{"formula": "BaPtAs", "sg": "I41md", "xc": "r²SCAN+rVV10", "plasma frequency [eV]": 3.10, "rms Fermi velocity [×10⁵ m/s]": 4.30, "resistivity times mean free path [×10⁻¹⁶ Ω m²]": 23.2, "lowest plasma frequency [eV]": 2.49, "highest plasma frequency [eV]": 3.36, "resistivity times mean free path along best axis [×10⁻¹⁶ Ω m²]": 19.5}